Task: estimate the r2SCAN+rVV10 result for Cu on Au(100) in pseudomorphic registry.
Answer: biaxial coherency strain relative to the film's own unstrained face-centered cubic (100) plane (positive in tension) 15.2 % and epitaxial strain relative to bcc (100) at the same volume per atom (positive = tensile) 2.6 %

Task: estimate the r2SCAN+rVV10 result for a coherently strained Rh film on bare ZrN(100).
Answer: biaxial coherency strain relative to the film's own unstrained face-centered cubic (100) plane (positive in tension) 20.8 % and epitaxial strain relative to bcc (100) at the same volume per atom (positive = tensile) 7.6 %

Task: estimate the r2SCAN+rVV10 result for pseudomorphic Pd on Al(100).
Answer: biaxial coherency strain relative to the film's own unstrained face-centered cubic (100) plane (positive in tension) 2.5 %

Q: What does r2SCAN+rVV10 give for Os on Pd(100) in pseudomorphic registry?
A: The biaxial strain ε vs. fcc (100) at equal volume per atom (tensile > 0) is 1.9 %.